According to BLYP, a thin film exposing the (001) face of Ni$_3$La$_3$Ge$_2$ (about 8 Å thick, orientation given in the ordered crystal's axes, with scandium in place of the outermost lanthanum) has a density of states within about 0.2 eV of the Fermi level of 1.320 states/eV per atom.